Calculations on the (111) surface of fluorite-type CoSi2 (space group Fm-3m) (15.5 Å film) with vdW-DF yield a D(E) averaged from about 0.2 eV below to about 0.2 eV above E_F of 0.474 states/eV per atom.
With r²SCAN+D3(BJ), we obtain for Al substituting for Sn (site 2 of 3) in MgSnO2 (space group Pm) (1 in 6) a net spin magnetization integrated over the cell of 0.999 μB and a maximum local spin moment of 0.190 μB.
Calculations on BiSbSeTe2 (space group Cm) with PET-MAD-S 1.6 (machine-learned potential) yield a bulk modulus K of 20 GPa.
With DFT-LDA, we obtain for a (100)-oriented surface of orthorhombic ordered Si0.5Sn0.5 (space group #25) (hydrogen-terminated film, 6.4 Å thick) an ionisation energy of 4.71 eV.
Calculations on a (100)-oriented surface of monoclinic WAs2 (space group #12) (4.0 Å thin film) with WC yield a D(E) averaged from about 0.2 eV below to about 0.2 eV above E_F of 0.594 states/eV per atom.
Calculations on Sb substituting for Ti in PbLa2TiO6 (space group R-3) (1 in 4) with PET-OMat-S (machine-learned potential) yield a substitution energy E_sub of 5.09 eV.
With PBE+D3(BJ), we obtain for monoclinic ordered BiSBr0.25Cl0.75 (space group #6) a m_h* (harmonic average over directions) of 0.735 m_e and a formation energy referenced to the Pnma phases of BiSBr and BiSCl of 1.632 meV/atom.
With PET-MAD-S 1.6+D3(BJ) (machine-learned potential), we obtain for a sheet of tetradymite-type Sb2SeTe2 (space group R-3m) (1 layer) a ΔH_f of -0.15 eV per atom.